Simulation summary

SevenNet-0 (machine-learned potential) run on Fe4HfSi3 (#123) finished: compression modulus = 271 GPa
LDA run on ordered AlSiTe0.5S0.5 (#10) finished: compression modulus = 38 GPa
PET-OMAD-S (machine-learned potential) run on IrRhZn4Si2 (P-6m2) finished: compression modulus = 150 GPa
PBEsol run on MgAu2GeS2Se2 (#5) finished: compression modulus = 21 GPa
PET-OMAD-S (machine-learned potential) run on ordered In0.75Al0.25As0.25Sb0.75 (#156) finished: compression modulus = 46 GPa
SevenNet-l3i5 (machine-learned potential) run on Sr2RuGaN (#123) finished: compression modulus = 48 GPa
PET-MAD-S 1.6 (machine-learned potential) run on CuSnPTe (#160) finished: compression modulus = 59 GPa
PBEsol run on NaAuSrSe2 (#13) finished: compression modulus = 34 GPa
SevenNet-0+D3(BJ) (machine-learned potential) run on CaCdF2Cl2 (#10) finished: compression modulus = 28 GPa
PBEsol run on BaSrZnSeO6 (#216) finished: compression modulus = 139 GPa
PET-OMAD-S (machine-learned potential) run on ordered NbAs0.5P0.5 (#7) finished: compression modulus = 167 GPa
PBEsol run on Ba3Pt3AlZn2In3 (#8) finished: compression modulus = 57 GPa
PBEsol run on ordered YHf0.5Zr0.5NO2 (#5) finished: compression modulus = 178 GPa
PBEsol run on Ca2RuIrGaSi (#25) finished: compression modulus = 65 GPa
PBEsol run on CaMgGe (#186) finished: compression modulus = 45 GPa
PET-MAD-S 1.6+D3(BJ) (machine-learned potential) run on NaInH4 (#63) finished: compression modulus = 13 GPa
MACE-MPA-0 (machine-learned potential) run on KCd4Sb3 (#123) finished: compression modulus = 21 GPa
PBEsol run on NaCuGaBO4 (#82) finished: compression modulus = 133 GPa
HSE06 run on ordered Hf1.5Ti0.5Pd (#99) finished: compression modulus = 137 GPa
PBEsol run on Sr2ZnSbBi (#59) finished: compression modulus = 36 GPa
PBEsol+D3(BJ) run on CdHg3SeTe3 (Amm2) finished: compression modulus = 49 GPa
PET-OMat-S (machine-learned potential) run on SrCdCu2As2 (#164) finished: compression modulus = 66 GPa
PET-MAD-S 1.6 (machine-learned potential) run on Ag2In2Zr2Te5Se (Pm) finished: compression modulus = 27 GPa
PBEsol run on Ta3ZrW2 (#123) finished: compression modulus = 198 GPa